DFT results

Within PBEsol, neutral V$_\text{N}$ in monoclinic CrTi$_3$C$_3$N [Cm, No. 8] (32-atom supercell, elemental reference states) is found to have an E$_{form}$ of 1.28 eV.

Within r²SCAN+SOC, neutral Si$_\text{Ga}$ in hexagonal BaCaGa$_2$Si$_2$ [P6$_3$/mmc, No. 194] (periodic cell with 36 atoms) is found to have a density of states within about 0.4 eV of the Fermi energy of 0.345 states/eV per atom.

orthorhombic Zr$_3$GeO [Cmcm, No. 63] was studied in PBEsol (remark: without LO-TO splitting), where its ω$_{max}$(Γ) equals 462 cm^-1.

The (100) surface of Hf2Te3 [P21/m] (13.9 Å film) was studied in HSE06 (remark: doubtful), where its conduction band minimum below the vacuum level equals 4.19 eV.

Neutral V$_\text{C}$ in hexagonal Y$_4$SnC$_2$Bi [P$\bar{6}$m2, No. 187] (periodic cell with 32 atoms) was studied in r2SCAN, where its density of states within about 0.4 eV of the Fermi energy equals 0.381 states/eV per atom.

Within LDA, cubic potassium copper fluoride is found to have a density of states within about 0.4 eV of the Fermi energy of 0.322 states/eV per atom.

Within r2SCAN, a neutral Al vacancy (site 2 of 5) in Pt3Cu2Al10 [C2/m] (45-atom cell) (remark: doubtful: the k-mesh, or the interpolation on it, may be too coarse) is found to have a density of states within about 0.4 eV of the Fermi energy of 0.354 states/eV per atom.

Cd$_\text{Ta}$ in M-type lutetium tantalate [C2/c, No. 15] (doped with 12.5% cadmium) was studied in HSE06, where its computed widest band gap in the vicinity of the Fermi level equals 3.485 eV, its computed HOMO-LUMO gap equals 0.612 eV, its total spin magnetic moment of the cell equals 3 Bohr magnetons and its highest spin magnetic moment among all atomic sites equals 0.820 Bohr magnetons.

Neutral Ca$_\text{Sn}$ in tetragonal Ca$_2$ZnSn [P4/mmm, No. 123] (32-atom supercell, elemental reference states) was studied in SevenNet-l3i5 (machine-learned potential), where its E$_{form}$ equals 1.38 eV.

Li2AgAsS4 [I-42m] was studied in PBEsol, where its V/N equals 20.3 Å3/atom.

Within PBEsol, neutral Ti$_\text{Ta}$ in rhombohedral Ti$_2$TaNbC$_4$ [R$\bar{3}$m, No. 166] (periodic cell with 32 atoms) is found to have a density of states within about 0.4 eV of the Fermi energy of 0.295 states/eV per atom.

O$_\text{S}$ (site 10 of 10) in triclinic Ta$_2$W$_3$S$_{10}$ [P1, No. 1] (1 of 20 replaced) was studied in EV93, where its density of states within about 0.4 eV of the Fermi energy equals 0.294 states/eV per atom.

Neutral V$_\text{Sn}$ (site 3 of 3) in monoclinic SiSn [C2, No. 5] (periodic cell with 30 atoms) was studied in r2SCAN, where its average nearest-neighbor outward relaxation at the defect site equals -0.416 Å and its largest displacement of a host atom equals 0.686 Å.

Within HSE06, tetragonal YScAl$_2$ [P4/mmm, No. 123] is found to have a V/N of 21.2 Å3/atom.

rhombohedral Co$_3$Ag$_2$PdSb$_6$ [R$\bar{3}$, No. 148] was studied in PET-OMat-S (machine-learned potential), where its V/N equals 19.9 Å3/atom.

Br$_\text{O}$ in rutile germanium dioxide [P4$_2$/mnm, No. 136] (1 of 16 replaced) was studied in PBEsol, where its energy of substitution equals 6.32 eV.